Calculated properties

crystal & system & theory & remark & E$_{des}$ of the gaseous product [eV] \\
\hline
α-cristobalite SiO2(101) with 4.9 Si-CH3 per nm² & etch step (*O)3Si(CH3) + HF(g) + H2O(g) → (*O)2SiF(CH3) + *OH + H2O(g) (HF breaking the Si-O back bond, with H2O as the proton's relay), 1.63 nm² cell & RPBE//r2SCAN+rVV10 & not checked against measurements; a better way to the gas may need less & -0.15 \\